r²SCAN+rVV10 on rescaled PBEsol geometries gives the (430) facet of Cu (copper) (space group Fm-3m, No. 225) (unreconstructed (110) vicinal) (remark: not checked against measurements) a surface energy γ of 2.15 J m⁻². Experiment gives Cu (Fm-3m) a mean surface energy of 1.65 J/m².
rev-vdW-DF2 gives the (101) facet of VAl3 (vanadium trialuminide) (space group I4/mmm, No. 139) (outer planes as cut: Al/V/Al/Al at depths of 0.0/0.9/1.7/2.6 Å, axes: 3.8 × 3.8 × 8.3 Å) (remark: not checked against measurements) a surface energy γ (at mid-range chemical potentials) of 2.39 J m⁻², a surface energy γ (Al-poor limit) of 2.31 J m⁻² and a surface energy γ (Al-rich limit) of 2.48 J m⁻².
r²SCAN+rVV10 predicts that an isolated slab with 8 metal-atom layers built from bulk P21/c ZrO2 in the (110) orientation (HCl uptake: 1 per 39 Å² per face) (remark: not checked against measurements) has a surface energy γ (mean of both faces, relative to the crystal and free HCl at 0 K) of 0.71 J m⁻², an energy with respect to the bulk monoclinic (P21/c) phase and isolated HCl at 0 K of 212.8 meV per cation and a ΔE_ads per HCl vs. the bare slab (exothermic if negative) of -2.414 eV.
optB88-vdW//rev-vdW-DF2 predicts that the (001) facet of RhSi (rhodium silicide) (space group Pnma, No. 62) (outer planes as cut: Rh/Si/Si/Rh at depths of 0.0/0.9/1.7/2.6 Å, axes: 5.6 × 3.1 × 6.4 Å) (remark: not checked against measurements) has a surface energy γ of 2.56 J m⁻².
r²SCAN on r²SCAN+rVV10 geometries gives an isolated slab with 5 metal-atom layers built from bulk P21/c HfO2 in the (-111) orientation (uncovered surfaces, 1×2 periodic cell) (remark: not checked against measurements) a surface energy γ (mean of both faces) of 1.26 J m⁻², an energy measured from that of the bulk P21/c monoclinic structure of 343.2 meV per cation and an absolute vacuum-level difference between the two surfaces of 0.00 eV.
r²SCAN+rVV10//rev-vdW-DF2 gives the (102) facet of Al3Ta (tantalum trialuminide) (space group I4/mmm, No. 139) (axes: 3.8 × 3.8 × 8.6 Å) (remark: not checked against measurements) a surface energy γ of 2.61 J m⁻².
r²SCAN+rVV10 predicts that a freestanding (001)-oriented film of SnO2 in the α-PbO2 structure (Pbcn, 5 cation layers thick) (Miller indices referred to a 4.7 × 5.7 × 5.2 Å cell, clean surface) (remark: not checked against measurements) has a surface energy γ (mean of both faces) of 1.90 J m⁻², a relative energy with respect to the bulk rutile phase (P42/mnm) of 683.1 meV per cation, a bulk transformation energy from rutile (P42/mnm) to the polymorph from which the slab was cut of 41.3 meV per cation and an absolute vacuum-level difference between the two surfaces of 0.00 eV.
LDA on r²SCAN+rVV10 geometries gives a free-standing (001) film of 6 cation layers cut from tetragonal (P42/nmc) Hf0.5Zr0.5O2 (indexed on a 3.6 × 3.6 × 5.2 Å cell, Hf and Zr in alternate planes, with 1 × (O added as a peroxide) on each face per 26 Å² cell) (remark: not checked against measurements) a surface energy γ (mean of both faces, relative to the crystal and free O2 at 0 K) of 1.44 J m⁻², an energy with respect to the bulk monoclinic (P21/c) phase and isolated O2 at 0 K of 468.3 meV per cation, a ΔE_bulk of the parent phase relative to the m-phase (P21/c) of 84.5 meV per cation, an E_ads per O bound as peroxide (vs. bare film + O2, negative if favorable) of -0.423 eV and an absolute vacuum-level difference between the two surfaces of 0.00 eV.
optB88-vdW//rev-vdW-DF2 gives the (210) facet of HfSi (hafnium monosilicide) (space group Pnma, No. 62) (outer planes as cut: Si2/Si2/Hf2/Hf2 at depths of 0.0/1.7/1.9/2.4 Å, axes: 6.9 × 3.8 × 5.2 Å) (remark: not checked against measurements) a surface energy γ (at mid-range chemical potentials) of 2.16 J m⁻².
optB88-vdW//rev-vdW-DF2 predicts that the (001) facet of MoSi2 (molybdenum disilicide) (space group I4/mmm, No. 139) (outer planes as cut: Mo/Si/Si/Mo at depths of 0.0/1.3/2.6/3.9 Å, axes: 3.2 × 3.2 × 7.9 Å) (remark: not checked against measurements) has a surface energy γ (at mid-range chemical potentials) of 3.96 J m⁻².
r²SCAN+rVV10//rev-vdW-DF2 gives the (111) facet of TiSi (titanium monosilicide) (space group Pnma, No. 62) (outer planes as cut: Si/Ti/Si/Ti at depths of 0.0/0.6/0.8/1.0 Å, axes: 6.5 × 3.6 × 5.0 Å) (remark: not checked against measurements) a surface energy γ of 2.19 J m⁻².
PBEsol on r²SCAN+rVV10 geometries predicts that an unsupported slab model of β-Ga2O3(-201) built from 6 cation layers of the C2/m crystal (2×1 slab supercell, top and bottom each binding 2 H2O per 45 Å² cell, (hkl) in the 12.2 × 3.0 × 5.8 Å setting) (remark: the same calculation in r2SCAN+rVV10 missed its lab check) has a surface energy γ (mean of both faces, relative to the crystal and free H2O at 0 K) of -0.04 J m⁻² and a ΔE_ads per H2O vs. the bare slab (exothermic if negative) of -1.333 eV.
PBEsol on r²SCAN+rVV10 geometries gives a free-standing (110) film of 4 cation layers cut from anatase (I41/amd) TiO2 (bare) (remark: not checked against measurements) a surface energy γ (mean of both faces) of 1.04 J m⁻² and an absolute vacuum-level difference between the two surfaces of 0.00 eV.
LDA on rescaled PBEsol geometries predicts that the (0001) facet of Ti (titanium) (space group P63/mmc, No. 194) (unreconstructed surface) (remark: not checked against measurements) has a surface energy γ of 2.24 J m⁻². Experimentally, Ti (phase not stated) has a mean surface energy of 1.69 J/m² (at the melting point).
r²SCAN+rVV10//rev-vdW-DF2 gives the (110) surface of NbAl3 (space group I4/mmm) (outer planes as cut: AlNb/Al2/AlNb/Al2 at depths of 0.0/1.4/2.7/4.1 Å, axes: 3.8 × 3.8 × 8.6 Å) (remark: not checked against measurements) a surface energy γ (at mid-range chemical potentials) of 2.95 J m⁻².
optB88-vdW//rev-vdW-DF2 gives the (101) facet of CuAl2 (copper dialuminide) (space group I4/mcm, No. 140) (outer planes as cut: Al/Cu/Al/Al at depths of 0.0/0.3/0.7/1.9 Å, axes: 6.0 × 6.0 × 4.9 Å) (remark: not checked against measurements) a surface energy γ of 1.14 J m⁻².
optB88-vdW//rev-vdW-DF2 gives the (101) facet of Rh2Si (space group Pnma, No. 62) (outer planes as cut: Si/Rh/Rh/Si at depths of 0.0/0.4/1.2/1.5 Å, axes: 5.5 × 3.9 × 7.4 Å) (remark: not checked against measurements) a surface energy γ (at mid-range chemical potentials) of 2.18 J m⁻².
optB88-vdW//rev-vdW-DF2 predicts that the (010) facet of PtSi (platinum silicide) (space group Pnma, No. 62) (axes: 5.7 × 3.6 × 6.0 Å) (remark: not checked against measurements) has a surface energy γ of 1.52 J m⁻².
r²SCAN+rVV10 on rescaled PBEsol geometries gives the (243) surface of Al (space group Fm-3m) (unreconstructed, vicinal to (111)) (remark: not checked against measurements) a surface energy γ of 1.25 J m⁻². Experiment gives Al (Fm-3m) a mean surface energy of 1.08 J/m² (polycrystal).
r²SCAN on r²SCAN+rVV10 geometries predicts that a cubic MgO (100) slab model (rock salt, Fm-3m, 8 cation layers, no substrate) (both in-plane lattice parameters strained by -2%, bare faces) (remark: not checked against measurements) has a surface energy γ (mean of both faces, relative to the equally strained crystal) of 1.00 J m⁻², an energy relative to the bulk rock salt (Fm-3m) phase without strain of 152.8 meV per cation, an energy of the equally strained crystal that it was cut from relative to the bulk rock salt (Fm-3m) phase without strain of 21.5 meV per cation and an absolute vacuum-level difference between the two surfaces of 0.00 eV.
PBEsol on r²SCAN+rVV10 geometries predicts that a freestanding (100)-oriented film of GeO2 in the α-PbO2 structure (Pbcn, 5 cation layers thick) (Miller indices referred to a 4.3 × 5.3 × 4.8 Å cell, clean surface) (remark: not checked against measurements) has a surface energy γ (mean of both faces) of 1.63 J m⁻², a relative energy with respect to the bulk rutile phase (P42/mnm) of 615.8 meV per cation, a bulk transformation energy from rutile (P42/mnm) to the polymorph from which the slab was cut of 98.0 meV per cation and an absolute vacuum-level difference between the two surfaces of 0.01 eV.
rev-vdW-DF2 gives the (110) facet of NiSi (nickel monosilicide) (space group Pnma, No. 62) (outer planes as cut: Ni2/Si/Si/Ni at depths of 0.0/0.5/0.9/1.4 Å, axes: 5.2 × 3.4 × 5.6 Å) (remark: not checked against measurements) a surface energy γ (at mid-range chemical potentials) of 2.36 J m⁻², a surface energy γ (Si-poor limit) of 2.27 J m⁻² and a surface energy γ (Si-rich limit) of 2.44 J m⁻².
optB88-vdW//rev-vdW-DF2 gives the (001) surface of WSi2 (space group I4/mmm) (outer planes as cut: W/Si/Si/W at depths of 0.0/1.3/2.6/3.9 Å, axes: 3.2 × 3.2 × 7.9 Å) (remark: not checked against measurements) a surface energy γ (at mid-range chemical potentials) of 4.21 J m⁻².
rev-vdW-DF2 predicts that the (110) facet of AlCu (space group C2/m, No. 12) (outer planes as cut: Al/Cu/Al/Cu at depths of 0.0/0.5/0.8/1.0 Å, axes: 12.1 × 4.1 × 6.9 Å) (remark: not checked against measurements) has a surface energy γ (at mid-range chemical potentials) of 1.60 J m⁻², a surface energy γ (Al-poor limit) of 1.58 J m⁻² and a surface energy γ (Al-rich limit) of 1.62 J m⁻².
optB88-vdW//rev-vdW-DF2 gives the (10-11) facet of Al5W (space group P6322, No. 182) (outer planes as cut: W/Al/Al/Al at depths of 0.0/0.3/0.6/1.0 Å) (remark: not checked against measurements) a surface energy γ (at mid-range chemical potentials) of 2.18 J m⁻².
RPBE//rev-vdW-DF2 predicts that the (131) facet of ScSi (scandium monosilicide) (space group Cmcm, No. 63) (outer planes as cut: Sc/Si/Si/Sc at depths of 0.0/0.3/0.4/0.7 Å, axes: 4.0 × 9.9 × 3.7 Å) (remark: not checked against measurements) has a surface energy γ of 1.32 J m⁻².